[GGA-PBEsol] Au₂HgSiS₃Se (Cm): density = 7.464 g/cm³, mean distance to the nearest neighbour = 2.269 Å, β of the conventional cell = 126.6 °
[HSE06+D3] C18H10F2N2 (P21/c): density = 1.549 g/cm³, mean distance to the nearest neighbour = 1.182 Å, lattice constant a = 14.20 Å, lattice constant b = 5.743 Å, β of the conventional cell = 101.4 °, mean distance from the F site to its first shell of neighbours = 1.355 Å
[r²SCAN] Y2TiIr3 (P4/mmm): density = 12.22 g/cm³, mean distance to the nearest neighbour = 2.804 Å, lattice constant a = 3.185 Å, lattice constant c = 10.75 Å, mean distance from the Ti site to its 8 nearest neighbours = 2.687 Å
[HSE] Ca₂LaAuSe₄ (Cmmm): density = 5.727 g/cm³, mean distance to the nearest neighbour = 2.904 Å, lattice constant a = 8.051 Å, lattice constant b = 12.39 Å, lattice constant c = 4.255 Å, mean distance from the Au site to its 6 nearest neighbours = 2.974 Å
[GGA-PBEsol] TiPt₂ (I4₁/amd): density = 16.27 g/cm³, mean distance to the nearest neighbour = 2.709 Å, lattice constant a = 3.881 Å, lattice constant c = 23.75 Å, mean distance from the Ti site to its 12 nearest neighbours = 2.769 Å
[GGA-PBEsol] MnWB (P4/mbm): density = 13.21 g/cm³, mean distance to the nearest neighbour = 2.112 Å, lattice constant a = 5.299 Å, lattice constant c = 4.468 Å, mean distance from the Mn site to its 15 nearest neighbours = 2.594 Å
[GGA-PBEsol] Lu₂ZnSi (P4/mmm): density = 9.434 g/cm³, mean distance to the nearest neighbour = 2.941 Å, lattice constant a = 4.682 Å, lattice constant c = 3.560 Å, mean distance from the Lu site to its 14 nearest neighbours = 3.135 Å
[r²SCAN] Fe₇Pb (I4/mmm): density = 9.402 g/cm³, mean distance to the nearest neighbour = 2.531 Å, lattice constant a = 4.172 Å, lattice constant c = 12.14 Å
[GGA-PBEsol] Co₆BGa₂ (P6̄2m): density = 8.802 g/cm³, mean distance to the nearest neighbour = 2.238 Å, lattice constant a = 6.404 Å, lattice constant c = 2.676 Å, mean distance from the Ga site to its 11 nearest neighbours = 2.488 Å
[r²SCAN] RhCu₇ (Fm3̄m), biaxial ε∥ = +1%, (001) plane: density = 9.569 g/cm³, mean distance to the nearest neighbour = 2.551 Å, shortest distance from Rh to its first shell of neighbours = 2.551 Å, longest distance from Rh to its first shell of neighbours = 2.583 Å, strain normal to the (001) plane = -1.493 %
[r²SCAN] Ru₄Nb₃C₆ (R3̄m): density = 8.399 g/cm³, mean distance to the nearest neighbour = 2.079 Å, lattice constant a = 3.218 Å, lattice constant c = 49.92 Å, mean distance from the Ru site to its first shell of neighbours = 1.983 Å
[r²SCAN+D3(BJ)] C₆Br₆ (P2₁/c): density = 3.631 g/cm³, mean distance to the nearest neighbour = 1.640 Å, lattice constant a = 8.338 Å, lattice constant b = 3.972 Å, lattice constant c = 16.98 Å, β of the conventional cell = 116.3 °
[r²SCAN] MgAuSb (F4̄3m), biaxial ε∥ = -1%, (001) plane: density = 8.465 g/cm³, mean distance to the nearest neighbour = 2.796 Å, shortest distance from Au to its first shell of neighbours = 2.796 Å, longest distance from Au to its first shell of neighbours = 2.796 Å, strain normal to the (001) plane = 1.275 %
[r²SCAN] Ca₂Ni₄AgP₃ (P4̄m2): density = 5.701 g/cm³, mean distance to the nearest neighbour = 2.415 Å, lattice constant a = 3.989 Å, lattice constant c = 9.441 Å, mean distance from the P site to its first shell of neighbours = 2.325 Å
[GGA-PBEsol] BaHg₄Sb₂ (C2/m): density = 10.14 g/cm³, mean distance to the nearest neighbour = 2.957 Å, lattice constant a = 11.80 Å, lattice constant b = 5.568 Å, lattice constant c = 7.281 Å, β of the conventional cell = 125.9 °
[GGA-PBEsol] HgCd₂S₂Se (P3m1): density = 6.014 g/cm³, mean distance to the nearest neighbour = 2.553 Å, lattice constant a = 4.196 Å, lattice constant c = 10.29 Å, mean distance from the Cd site to its 4 nearest neighbours = 2.556 Å
[GGA-PBEsol] VCo₂Ga (P4/mmm), P4/mmm configuration, 67% heteroatomic pairs: density = 8.602 g/cm³, mean distance to the nearest neighbour = 2.464 Å
[GGA-PBEsol] ScAlSi₂ (P3̄m1): density = 3.055 g/cm³, mean distance to the nearest neighbour = 2.516 Å, lattice constant a = 4.060 Å, lattice constant c = 9.755 Å, mean distance from the Sc site to its 12 nearest neighbours = 2.962 Å
[r²SCAN] MgLaYAl (P4/nmm): density = 4.215 g/cm³, mean distance to the nearest neighbour = 3.253 Å
[HSE] In6S2OSe6 (Imm2): density = 4.752 g/cm³, mean distance to the nearest neighbour = 2.400 Å, lattice constant a = 12.09 Å, lattice constant b = 12.35 Å, lattice constant c = 5.817 Å, mean distance from the In site to its first shell of neighbours = 2.505 Å
[r²SCAN] Nb2AuAl3 (R-3m): density = 8.009 g/cm³, mean distance to the nearest neighbour = 2.669 Å, lattice constant a = 5.205 Å, lattice constant c = 12.29 Å, mean distance from the Au site to its 6 nearest neighbours = 2.541 Å
[r²SCAN] CaIrO3-type gallium oxide: density = 6.715 g/cm³, mean distance to the nearest neighbour = 1.956 Å, lattice constant a = 2.782 Å, lattice constant b = 9.265 Å, lattice constant c = 7.193 Å, shortest distance from Ga to another atom = 1.947 Å; vs measured: Ga2O3 (α, R-3c): density = 6.44 g/cm³ (X-ray density)
[r²SCAN+rVV10] Sn4Zn4Te3Se5 (Cmm2), Cmm2 order with 42% unlike pairs: density = 5.545 g/cm³, mean distance to the nearest neighbour = 2.683 Å, lattice constant a = 8.597 Å, lattice constant b = 8.702 Å, lattice constant c = 12.12 Å
[GGA-PBEsol] Co₆PtPd (Cm): density = 11.65 g/cm³, mean distance to the nearest neighbour = 2.539 Å, lattice constant a = 10.19 Å, lattice constant b = 7.209 Å, lattice constant c = 8.049 Å, β of the conventional cell = 108.5 °